Pt4Si3Ge (space group Pm) | r2SCAN+SOC (remark: doubtful: it includes the strain energy of another functional's geometry) | ΔE_mix vs. Pnma PtSi and Pnma PtGe 4.416 meV per atom